GaAs (gallium arsenide) in F$\bar{4}$3m, #216, Ge substituting for Ga at the (110) antiphase boundary, boundary with a lateral offset from the ideal structure, +1 charge state, energy at its bulk site set to zero by PBEsol on rescaled r²SCAN geometries (VASP) (remark: not checked against measurements) -> site energy (0.9 Å from the fault's middle, beside 1 Ga and 3 As) -0.318 eV, site energy (3.0 Å from the fault's middle, beside 4 As) 0.035 eV
SiC in P63mc, interstitial He at the triple Shockley stacking fault (5,3) on (0001), 4H polytype, Zhdanov numbers counted towards the Si face, charge 0, relative to its lowest site in the bulk by r²SCAN (VASP) (remark: not checked against measurements) -> site energy (0.3 Å from the fault's middle towards the cation face, beside 4 C) 1.094 eV, site energy (0.3 Å from the fault's middle towards the anion face, beside 4 Si) 0.576 eV, site energy (2.4 Å from the fault's middle towards the cation face, beside 3 Si and 3 C) -0.004 eV, site energy (12.3 Å from the fault's middle towards the cation face, beside 4 Si) 0.595 eV
Si (silicon) in Fd$\bar{3}$m, #227, substitutional Sb on the Si site at the (111) extrinsic stacking fault, q = 0, incl. its charge carrier as under heavy doping, this site minus the bulk site by r²SCAN (VASP) (remark: not checked against measurements) -> site energy (1.2 Å from the fault's middle, in cubic stacking) 0.003 eV, site energy (2.0 Å from the fault's middle, in hexagonal stacking) -0.034 eV, site energy (4.3 Å from the fault's middle, in hexagonal stacking) -0.038 eV, site energy (5.1 Å from the fault's middle, in cubic stacking) -0.013 eV, site energy (13.8 Å from the fault's middle, in cubic stacking) 0.000 eV